First-principles data

| formula | case | theory | remark | result |
|---|---|---|---|---|
| Se vacancy decorated with Cl near the amorphous HfO2/monolayer WSe2 interface | 1.6 Å from interface 1 in monolayer WSe2 | r²SCAN+rVV10 | one site in one model; a metastable level in HSE06; the same calculation in HSE06 missed its lab check | transition level above valence band of monolayer WSe2 (+1/0) 1.05 eV |
| Se vacancy decorated with F near the amorphous Al2O3/monolayer WSe2 interface | 1.6 Å from interface 1 in monolayer WSe2 | HISS | one site in one model; one charge is only metastable; the same calculation in HSE06 missed its lab check | transition level above valence band of monolayer WSe2 (-2/-3) 2.13 eV |
| tungsten vacancy near the interface of h-BN on monolayer WSe2 | 3.2 Å into monolayer WSe2 from interface 2, site bonded to 6 Se | TASK | one site in one model; one charge is only metastable; includes a wider rearrangement of the stack; the carrier is trapped on other atoms nearby; not converged with the cell's size; the same calculation in HSE06 missed its lab check | transition level above valence band of monolayer WSe2 (-2/-3) 1.97 eV |